| formula | space group | system | theory | remark | energy of formation [eV/atom] | expt. |
|---|---|---|---|---|---|---|
| In4Ga4AsP7 | Pm | - | PBE | - | -0.31 | - |
| Sc4InN5 | R-3m | - | vdW-DF-cx | doubtful: it includes the strain energy of another functional's geometry | -1.91 | - |
| ScGaAl2P4 | Pm | - | PET-OMat-S+D3(BJ) (machine-learned potential) | - | -0.58 | - |
| B27 FeB | - | - | BLYP | doubtful: it includes the strain energy of another functional's geometry | -0.23 | formation enthalpy -71.1 kJ/mol (orthorhombic, 298.15 K) |
| PbO | P4/nmm | nanosheet, 1-layer-thick film | rVV10 | - | -1.13 | - |
| ordered Ba0.5Ca0.5 | Pm-3m | - | WC | - | 0.02 | - |
| HfTi3N4 | Cmmm | - | r²SCAN | - | -1.97 | - |
| defect chalcopyrite CdIn2Te4 | - | - | PBEsol+D3(BJ) | - | -0.25 | - |